Calculated properties

La3Rh4Ga4 (I-43m)
functional: r²SCAN
gallium electric field gradient (V_zz): -9.25 ×10²¹ V/m²
η_Q(Ga): 0.00
modulus of the gallium nuclear quadrupole coupling e²Qq/h: 38.2 MHz
highest nuclear quadrupole resonance frequency of gallium: 19.1 MHz

Bi2Mn2Ca (P2_1/m)
functional: HSE
calculated electronic band gap: 0.36 eV